Calculated properties

1. Al-site Mo at the symmetric tilt grain boundary with (101) boundary plane and [010] tilt axis in θ-CuAl2, site of lowest segregation energy, one solute atom per 0.92 nm²: r²SCAN (remark: a lower structure of the clean boundary exists) r_min(Mo–Al) measured from the solute 2.59 angstrom, r_min(Mo–Cu) measured from the solute 2.83 angstrom, Bader charge of solute Mo -0.88 e, Voronoi cell volume of the Mo solute 16.4 Å^3